{"compound": "Ca6PtO8", "space_group": "Fm-3m", "system": "neutral O vacancy (6-fold site), 30-atom cell", "method": "r2SCAN", "remark": "doubtful", "net spin magnetic moment per cell [μ_B]": 0.211, "largest local magnetic moment (spin contribution) [μ_B]": 0.009}
{"compound": "Cr3GaN", "space_group": "R-3m, #166", "system": "Cd(Ga), 1 out of 7", "method": "r²SCAN+SOC", "density of states within about 0.4 eV of the Fermi energy [states/eV per atom]": 0.940}
{"compound": "Sc6ZnBi2", "space_group": "P-62m", "method": "SevenNet-l3i5 (machine-learned potential)", "remark": "without LO-TO splitting", "highest Γ-point phonon frequency [1/cm]": 193}
{"compound": "In4AlN2As3", "space_group": "R3m, #160", "system": "(11-20) slab, 7.8 Å slab", "method": "BEEF-vdW", "electron affinity [eV]": 4.7}
{"compound": "TiNb2Ru3", "space_group": "P4/mmm, #123", "system": "(101) slab, 11.6 Å slab", "method": "OFR2", "vacuum work function [eV]": 4.1}
{"compound": "BaSrF2", "space_group": "R-3m, #166", "system": "(11-20) slab, 11.0 Å slab", "method": "PBEsol", "density of states within about 0.2 eV of the Fermi energy [states/eV per atom]": 0.321}
{"compound": "Zr5TaC2N4", "space_group": "P-6m2, #187", "system": "neutral V(C), 48-atom host supercell", "method": "PBEsol", "density of states within about 0.4 eV of the Fermi energy [states/eV per atom]": 0.271}
{"compound": "L12 Pt3Al", "method": "HSE06", "density of states within about 0.4 eV of the Fermi energy [states/eV per atom]": 0.496}